Computed values

Calculations on α′-Ag3In in #221 (at 5 GPa) with LDA yield an average Fermi velocity of 12.52 10⁵ m/s.